DFT results

Within ωB97M-V//r²SCAN+rVV10, the reaction Zr* + 4 F* + 3 Al(CH3)3(g) → Zr vacancy + ZrF(CH3)3(g) + 3 AlF(CH3)2(g) at a top Zr atom (originally bonded to 6 F) on ZrF$_4$ (amorphous) (1.39 nm² cell) (remark: r2SCAN+rVV10 missed its lab check on which materials etch; one site of one small amorphous model) is found to have an overall reaction energy per atom removed of 3.91 eV.

Within r²SCAN+rVV10, the reaction Ga* + 3 F* + 2 SiCl4(g) → Ga vacancy + GaFCl2(g) + 2 SiFCl3(g) at a top Ga atom (originally bonded to 6 F) on GaF$_3$(01$\bar{1}$2) (6-fold coordinated site) (2.01 nm² cell) (remark: this method missed its lab check on which materials etch) is found to have an overall reaction energy per atom removed of 2.78 eV.

Within rev-vdW-DF2//r²SCAN+rVV10, the etch reaction ZnO(s) + 2 HCl(g) + 2 NMe3(g) → ZnCl2(NMe3)2(g) + H2O(g) of ZnO(s) in P63mc (remark: only r2SCAN+rVV10 has a lab check's verdict) is found to have an overall reaction energy per atom removed of -2.02 eV.

Within rev-vdW-DF2//r²SCAN+rVV10, the reaction Al* + 3 F* + 2 C2H6(g) → Al vacancy + AlF(C2H5)2(g) + 2 HF(g) at a top Al atom (originally bonded to 3 O and 3 F) on F-terminated α-Al$_2$O$_3$(0001) (15.3 F/nm²) (1.37 nm² cell) (remark: r2SCAN+rVV10 missed its lab check on which materials etch) is found to have an overall reaction energy per atom removed of 7.82 eV.

The reaction Sn* + 4 F* + 3 Hacac(g) → Sn vacancy + SnF(acac)3(g) + 3 HF(g) at a top Sn atom (originally bonded to 6 F) on SnF4(001) (1.65 nm² cell) was studied in RPBE//r²SCAN+rVV10 (remark: r2SCAN+rVV10 missed its lab check on which materials etch), where its overall reaction energy per atom removed equals 2.32 eV.

Within RPBE//r²SCAN+rVV10, the reaction Zr* + 4 Hacac(g) → Zr vacancy holding 4 H + Zr(acac)4(g) at a top Zr atom (originally bonded to 6 O) on clean monoclinic ZrO$_2$($\bar{1}$11) surface (1.33 nm² cell) (remark: r2SCAN+rVV10 missed its lab check on which materials etch) is found to have an overall reaction energy per atom removed of -0.80 eV.

The reaction Al* + 3 F* + 2 SiI4(g) → Al vacancy + AlFI2(g) + 2 SiFI3(g) at a top Al atom (originally bonded to 4 F and 2 O) on AlOF (amorphous) (in a rebuilt form of the surface, 1.39 nm² cell) was studied in RPBE//r²SCAN+rVV10 (remark: r2SCAN+rVV10 missed its lab check on which materials etch; one site of one small amorphous model), where its overall reaction energy per atom removed equals 2.63 eV.

The etch reaction AlF3(s) + 2 pyridine(g) → AlF3(py)2(g) (py = pyridine) of AlF$_3$(s) in R-3c was studied in ωB97M-V//r²SCAN+rVV10 (remark: only r2SCAN+rVV10 has a lab check's verdict), where its overall reaction energy per atom removed equals 0.48 eV.